Calculated properties

Ge substituting for Sb (site 3 of 3) in Ga7As2Sb5 (I-4m2) (1 in 10) was studied in GGA-PBEsol, where its substitution energy equals 0.45 eV.

A neutral vacancy on the Pt sublattice (site 1 of 4) in triclinic Pt4SSe5Te2 (P1) (24-atom supercell, elemental reference states) was studied in PET-MAD-S 1.6 (machine-learned potential) (remark: doubtful: it includes the strain energy of another functional's geometry), where its formation enthalpy equals 2.83 eV.

Within MACE-MPA-0 (machine-learned potential), RuSn5Pb3 (P-62m) is found to have a volume of 26.8 Å^3/atom.

The (11-20) face of rhombohedral Ti2GaN (R3m) (4.4 Å thick film) was studied in HSE (remark: doubtful: it includes the strain energy of another functional's geometry), where its surface energy per unit area equals 2.19 J/m2.

Within PET-OMat-S (machine-learned potential), rhombohedral CoCu4 (R-3m) is found to have a C44 of 47.07 GPa, a VRH Poisson's ratio of 0.334, an isotropic aggregate V_P of 5.031 km s⁻¹, a polycrystalline shear wave velocity of 2.514 km s⁻¹ and a Debye characteristic temperature from elastic data of 371.0 K.

trigonal CsInVCl6 (P312) was studied in r²SCAN (remark: not the ground state), where its calculated widest DOS gap near the Fermi level E_F equals 1.466 eV and its calculated HOMO-LUMO energy gap ΔE_HL equals 1.466 eV.

Within r²SCAN, the (100) surface of Ag2AsSe3 (Imm2) (9.1 Å film) is found to have an electron affinity of 4.75 eV.

Within MACE-MPA-0 (machine-learned potential), monoclinic SnSi5Ge8 (Cm) is found to have an isotropic aggregate V_P of 5.294 km s⁻¹, a polycrystalline shear wave velocity of 2.936 km s⁻¹ and a Debye characteristic temperature from elastic data of 343.1 K.

monoclinic Sb2AsTe2 (C2/m) was studied in HSE06+D3(BJ), where its calculated electronic band gap equals 0.00 eV.

The (10-11) face of rhombohedral CoNi (R-3m) (8.5 Å thick film) was studied in r²SCAN, where its surface energy per unit area equals 2.48 J/m2.

The (110) face of cubic YFeF6 (Fm-3m) (8.7 Å thick film) was studied in HISS, where its valence band maximum below the vacuum level equals 8.91 eV.

Within r²SCAN, a neutral V vacancy in Sc2TiVO6 (R3) (40-atom cell) (remark: not the ground state) is found to have a mean radial displacement of the defect's first coordination shell (positive outward) of 0.149 Å and a maximum displacement of a host atom from its unrelaxed position of 0.167 Å.

A (100) surface slab of Y2Mo2Ge2C (~9 Å thick, indexed on the ordered crystal's axes, outermost Mo replaced by Cr) was studied in BEEF-vdW, where its density of states within about 0.2 eV of the Fermi energy equals 0.672 states/eV per atom, its spin polarization ratio near the Fermi energy equals 15.71 % and its largest local spin magnetic moment μ_spin equals 2.928 μB.

A neutral vacancy on the W sublattice in cubic Nb6WAl (Pm-3) (32-atom supercell, elemental reference states) was studied in GGA-PBEsol, where its formation enthalpy equals 3.18 eV.

monoclinic KGeF2Cl (P21/m) was studied in SCAN+rVV10, where its calculated widest DOS gap near the Fermi level E_F equals 4.052 eV and its calculated HOMO-LUMO energy gap ΔE_HL equals 4.052 eV.

Within PET-MAD-S 1.6+D3(BJ) (machine-learned potential), the (11-20) face of rhombohedral SrTiF6 (strontium hexafluorotitanate) (R-3m) (14.3 Å thick film) is found to have a surface energy per unit area of 0.31 J/m2.

Within HSE, tetragonal Mn4AlGa3Ge4 (I4mm) is found to have a net magnetic moment μ of 1.24 μB/atom.

Within HSEsol, the (010) surface of Ge2Bi2Se5 (Cm) (11.5 Å film) is found to have a valence band maximum below the vacuum level of 5.12 eV.

The (110) face of tetragonal Ti4CrN5 (I4/mmm) (8.4 Å thick film) was studied in DFT-LDA (remark: not the ground state), where its electron work function equals 3.39 eV.

A Na-for-Ca substitution in a sheet of CaFAt (1 of 8 replaced) was studied in HISS, where its calculated widest DOS gap near the Fermi level E_F equals 4.194 eV and its calculated HOMO-LUMO energy gap ΔE_HL equals 0.000 eV.

The (110) surface of Ru4FeIr4 (I4/mmm) (11.3 Å film) was studied in r2SCAN+rVV10, where its density of states within about 0.2 eV of the Fermi energy equals 1.090 states/eV per atom, its spin polarization ratio near the Fermi energy equals -1.87 % and its largest local spin magnetic moment μ_spin equals 3.002 μB.

Within HSE, the (11-20) surface of ThCu2P2 (P-3m1) (5.9 Å film) is found to have a valence band maximum below the vacuum level of 4.02 eV.

Within rVV10, Fe substituting for Pt (next to 6 Se) in Sn2Pt2S3Se5 (P3m1) (1 in 6) is found to have a density of states within about 0.4 eV of the Fermi energy of 0.267 states/eV per atom, a spin polarization ratio near the Fermi energy of -27.68 %, a total spin magnetic moment of the cell of 1.745 μB and a largest local spin magnetic moment μ_spin of 1.596 μB.

orthorhombic VNiGe (Pnma) was studied in OFR2, where its density of states within about 0.4 eV of the Fermi energy equals 0.783 states/eV per atom.